Calculated properties

Formula, Symmetry, System, Theory, Remark, Result
amorphous In-Ga-Zn oxide (In:Ga:Zn = 2:3:1), -, "Ga atom (bonded to 4 O; 3.60 Å from the defect) at an O vacancy (charge 0; the missing O was bonded to 3 In; nearest metals In at 1.4 Å, In at 2.1 Å, In at 2.2 Å, Ga at 3.1 Å and Zn at 3.3 Å)", LAK on r2SCAN geometries, such values missed their lab check; a learned potential made the glass, quadrupole coupling C_Q of ⁷¹Ga -13.7 MHz
amorphous In-Ga-Zn oxide (In:Ga:Zn = 4:1:1), -, "O atom (bonded to 2 In and 1 Ga; 3.51 Å from the defect) at interstitial H (charge +1; as a hydroxyl; nearest metals Zn at 2.4 Å, Ga at 2.5 Å, In at 2.6 Å, In at 2.8 Å and In at 2.9 Å)", LAK on r2SCAN geometries, such values missed their lab check; a learned potential made the glass, quadrupole coupling C_Q of ¹⁷O 4.14 MHz
B-doped silica glass with B/Si = 4/15 (simulated as Si30B8O72), -, "reaction Si-O + HCl → Si-Cl + H-O of one molecule with one Si-O bond, at one 1.63 Å bond selected for low product energy, attacked Si coordinated by 4 O, leaving O by 1 B and 1 Si, Si–O–B angle 137°", r2SCAN+rVV10, "barely checked against measurements; the glass is a bond-switching model; probably about 0.2 eV too low, to judge by coupled cluster on molecules", transition-state energy (relative to the free gas and the empty glass) 1.10 eV; activation barrier (from the molecule's lowest state beside the bond) 0.49 eV
MgF2(110), -, "reaction Mg(OH)2* → Mg vacancy + Mg(OH)2(g) at a top Mg atom (originally bonded to 5 F), 1.58 nm² cell", RPBE//r2SCAN+rVV10, not checked against measurements, desorption energy of the etch product 4.44 eV
monoclinic hafnium(IV) oxide, -, "calcium-on-hafnium substitution neighboring a copper interstitial defect, charge +2, spin 1/2, about C1 symmetry, nucleus: O with 3 Hf at 2.12 to 2.16 Å and 1 O at 2.30 Å, 2.3 Å from the atom with the most spin", hybrid DFT (HSE06), -, principal ¹⁷O hyperfine value (smallest in size) 9.67 MHz; principal ¹⁷O hyperfine value (middle in size) 10.7 MHz; principal ¹⁷O hyperfine value (largest in size) -198 MHz; core-polarization part of the isotropic ¹⁷O hyperfine coupling 59.3 MHz
elementary step CoH(PF3)2* → CoH(PF3)* + PF3* on CoSi2(110) with mixed Co/Si termination, -, -, harmonic transition-state theory on r2SCAN+rVV10//rev-vdW-DF2, the same calculation in rev-vdW-DF2 missed its lab check on barriers, "log10 of the forward rate constant in s⁻¹ (200 °C) 4.3; log10 of the forward rate constant in s⁻¹ (300 °C) 5.9; log10 of the forward rate constant in s⁻¹ (400 °C) 6.9; log10 of the backward rate constant in s⁻¹ (300 °C, per site at unit coverages) -3.3"
180° domain wall lying on (11-20) in R3c LiTaO3, -, Y wall at +3% equibiaxial strain transverse to P_s, r2SCAN+rVV10, -, wall width 2ξ of a tanh profile 2.9 Å
freestanding GaN thin film with (0001) orientation and 3 cation layers derived from the wurtzite structure (P63mc), -, "2×2 periodicity, ion pairs adsorbed at 3 per 35 Å², OH⁻ on the positive side and H⁺ on the negative side", r2SCAN+rVV10, the same calculation in HSE06 missed its lab check; sensitive to the arrangement of H; the k-mesh can miss a band edge, "ionisation energy (from the bulk band edge, polarization's positive face) 4.95 eV"
reaction of adsorbed Ir(CH2CHCH2) with adsorbed O to give adsorbed Ir and adsorbed CH2CH(CH2)O on the (100) surface of iridium, -, -, optB88-vdW//rev-vdW-DF2, this method puts whole depositions too far uphill, reaction energy (each species adsorbed separately) 0.21 eV
SiO2/4H-SiC(11-20), -, "O vacancy (charge 0; 4.4 Å into the amorphous SiO2 from the interface; nearest its centre are Si at 1.3 Å, Si at 1.3 Å and O at 2.0 Å) in a stack", PBEsol on HSE06 geometries, atoms' shifts narrowly missed their lab check; one small model of the interface, "initial-state O 1s binding-energy shift caused by the defect (one atom 2.7 Å from the defect's centre) -0.07 eV; initial-state Si 2p binding-energy shift caused by the defect (one atom 3.4 Å from the defect's centre) -0.02 eV; initial-state O 1s binding-energy shift caused by the defect (one atom 3.7 Å from the defect's centre) -0.10 eV; initial-state Si 2p binding-energy shift caused by the defect (one atom 3.9 Å from the defect's centre, the 3rd highest in value of 3 sorts there) -0.08 eV; initial-state Si 2p binding-energy shift caused by the defect (one atom 3.9 Å from the defect's centre, the 2nd highest in value of 3 sorts there) 0.00 eV; initial-state Si 2p binding-energy shift caused by the defect (one atom 3.9 Å from the defect's centre, the highest in value of 3 sorts there) 0.10 eV"
a-InZnO (In:Zn = 1:3), -, "O atom (bonded to 2 In and 2 Zn; 3.15 Å from the defect) at an O vacancy (charge +2; the missing O was bonded to 1 In and 3 Zn; nearest metals Zn at 2.3 Å, Zn at 2.3 Å, Zn at 2.5 Å, In at 2.5 Å and Zn at 3.1 Å)", DFT (r2SCAN), "not checked against measurements; a learned potential made the glass; includes a lasting rearrangement of the glass; without the cell's charged background, about 0.2 eV higher per unit of positive charge; with the core hole its sign may differ", initial-state O 1s binding-energy shift (relative to its element's mean in the defect-free film) -0.42 eV; initial-state O 1s binding-energy shift (relative to the same atom without the defect) -0.26 eV
gas-phase ion-pair formation e⁻ + MoCpF2 → MoF2⁺ + Cp⁻ + e⁻, -, -, CCSD(T)//ωB97X-D3(BJ), not checked against measurements; a ground state's spin is unsure, thermochemical threshold energy at 0 K 10.70 eV
bare Ni(111), -, "ordered monolayer of the carboxylic acid C7HF5O2 (R-COOH → RCOO* + ½ H2, R = pentafluorophenyl), 3.85 molecules per nm², 2 per cell", rev-vdW-DF2, this kind of calculation missed its lab check; such tilts were far too large, mean tilt of the tails from the surface normal 13.5 degrees
diamond cubic elemental silicon, Fd-3m, "zinc at a substitutional site neighboring a cobalt interstitial defect, lowest-energy structure taken separately for each charge", hybrid DFT (HSE06), the spin is unsure, transition level above the valence band top at a hydrostatic volume change of -1.5% (+1/0) 0.083 eV; transition level above the valence band top at a hydrostatic volume change of +1.5% (+1/0) 0.096 eV; transition level above the valence band top at +1% strain under uniaxial stress along [110] in the most favourable orientation (+1/0) 0.064 eV
HfS2 (P-3m1) with Cl on 5.56% of the S sites (1.7×10²¹ cm⁻³), -, "bulk layered crystal, periodic array of neutral dopants, at the undoped r2SCAN+rVV10 lattice, no spin-orbit coupling", LAK on r2SCAN+rVV10 geometries, not checked against measurements, Fermi level above the conduction band edge (undoped host with as many electrons in rigid bands) 0.179 eV; density of states at the Fermi level (undoped host with as many electrons in rigid bands) 1.6e+22 per eV per cm³
a-GaZnO (Ga:Zn = 1:1), -, "O atom (of a hydroxyl; neighbours Ga at 1.95 Å (which has 3 O), Zn at 2.05 Å (4 O); H at 0.970 Å; 0.97 Å from the defect) at interstitial H (charge -1; as a hydroxyl; nearest metals Ga at 2.5 Å, Zn at 2.6 Å, Zn at 2.7 Å, Ga at 2.7 Å and Ga at 3.6 Å)", HSE06 ΔSCF on r2SCAN geometries, "a learned potential made the glass; metals trap two of the electrons; includes a lasting rearrangement of the glass; without the cell's charged background, about 0.2 eV higher per unit of positive charge", core-level O 1s binding-energy shift (relative to its element's mean in the defect-free film) 1.47 eV
reaction Zr(CH3O)(MeCp)(CH3)* → Zr(CH3O)(MeCp)* + CH3* on Al-terminated D023-ZrAl3(110), -, -, harmonic transition-state theory on RPBE//rev-vdW-DF2, -, "log10 of the forward rate constant in s⁻¹ (200 °C) 10.5; log10 of the forward rate constant in s⁻¹ (300 °C) 11.0; log10 of the forward rate constant in s⁻¹ (400 °C) 11.4; log10 of the backward rate constant in s⁻¹ (300 °C, per site at unit coverages) 5.6"
the reaction (CH3)2NNH2* → CH3N(CH2)NH2* + H* on Rh(111) precovered with 3.0 CH2CHCH2 per nm², -, 1.01 nm² cell, harmonic transition-state theory on r2SCAN+rVV10//rev-vdW-DF2, "the same calculation in rev-vdW-DF2 missed its lab check on clean surfaces' barriers; the barrier may be too high, as the path starts above the reactants' lowest state; the layer rearranges into a higher form than its reference, and a lower one may exist; any barrier to entering the layer is left out; the slab's lower magnetic state isn't used; may be too fast, as any rise to the separated fragments isn't counted", "log10 of the reaction probability per collision from the gas (300 °C, if the layer doesn't block it) -2.4"
"reaction of SiH(SiH3)F-SiH3 with H2O2/NH3 in water (Si-Si bond oxidation, silicon cluster model)", -, "+3 explicit H2O, [preassociated etchant] = 1 M, stepwise oxidation", ωB97M-V/C-PCM//B3LYP-D4, this method missed its lab check; the change with temperature is unreliable, "log10 of the Eyring rate per bond in s⁻¹ (80 °C, 1 mol/L of preassociated etchant) 5.2"
a-InGaZnO4 cooled at a rate of 3 × 10¹² K/s, -, "In atom (bonded to 6 O; 3.87 Å from the defect) at an O vacancy with one H 2.3 Å away (charge -1; as H on metal; the missing O was bonded to 2 In and 1 Ga; the metals nearest to the vacant site are Ga at 1.4 Å, In at 1.8 Å, In at 2.2 Å, Ga at 3.3 Å and Zn at 3.5 Å)", HSE06 on r2SCAN geometries, "such values missed their lab check, which had only other elements; a learned potential made the glass; metals trap two of the electrons, and in HSE06 such forms are almost never as stable as charge +1", quadrupole coupling C_Q of ¹¹⁵In 129 MHz
cubic gallium monoarsenide, -, "zinc-on-gallium substitution neighboring a missing arsenic atom, spin-polarized, total moment 0 μB at charge state +2 and 1 μB at charge state +1", hybrid DFT (HSE06), one charge is never the lowest (negative U), transition level above valence band (+2/+1) 0.51 eV; transition level below conduction band (+2/+1) 0.84 eV
"γ-InSe (R3m) with 6.25 % of the In atoms substituted by Sn, i.e. 1.1×10²¹ Sn per cm³", -, "bulk layered host, neutral dopants in periodic supercell geometry at the site neighboring 3 Se and 1 In (top half of the layer in z), lattice held at undoped r2SCAN+rVV10 values, site sym. 3m, w/o SOC", HSE06 on r2SCAN+rVV10 geometries, "not checked against measurements; another form is close in energy, and other methods may prefer it; its carriers are neither clearly free nor bound; the conduction band edge is ill-defined", shift on doping of the lowest level into which the conduction band edge splits (minority spin) -0.385 eV; spectral weight of the lowest level into which the conduction band edge splits (minority spin) 57 %; shift on doping of the second-lowest level into which the conduction band edge splits (minority spin) 0.228 eV; spectral weight of the second-lowest level into which the conduction band edge splits (minority spin) 41 %
4H-carborundum, -, "phosphorus-on-carbon substitution neighboring a hydrogen interstitial defect, at the k site of the C sublattice, magnetization 0 μB (charge state +2) and 1 μB (charge state +1), metastable geometry in charge state +1", DD-r2SCAN, one charge is never the lowest (negative U); it has rearranged away from the named sites; the pair isn't bound at some charges; such values missed their lab check, vertical photoionization energy (electron release from charge +1) 1.21 eV; vertical emission energy if radiative (hole capture at charge +1) 2.29 eV
glassy Y2Si2O7, -, "one triplet O2 molecule, guest in the most stable position of one cell, its centre 2.44 Å from the nearest atom of the empty glass, nearest guest–host pair O–Y at 2.51 Å", PBE0-D3(BJ) on r2SCAN+rVV10 geometries, not checked against measurements; a learned potential made the glass; the search can miss sites where the gas takes an electron or reacts, "solution energy (from the free gas, negative if bound) 0.52 eV"